Simulation summary

Task: estimate the r2SCAN meta-GGA result for Li3LuP2 (No. 164).
Answer: calculated density 4.61 g/cm³ and atomization energy per atom 3.74 eV atom⁻¹

Q: What does r²SCAN+rVV10 give for Gd2MgSb4 (P-4m2)?
A: The calculated density is 6.93 g/cm³, the energy above the lowest-energy combination of other phases is 43 meV atom⁻¹, the atomization energy per atom is 3.93 eV atom⁻¹ and the N(E_F) is 0.22 per eV per atom.

Q: What does r2SCAN meta-GGA give for MgMoTeO6 (No. 18)?
A: The calculated density is 4.80 g/cm³, the energy above the lowest-energy combination of other phases is 6 meV atom⁻¹ and the atomization energy per atom is 4.96 eV atom⁻¹.

Task: estimate the DFT (PBE) result for FeNb2O6 (No. 136).
Answer: calculated density 5.31 g/cm³, energy above the lowest-energy combination of other phases 50 meV atom⁻¹ and atomization energy per atom 6.45 eV atom⁻¹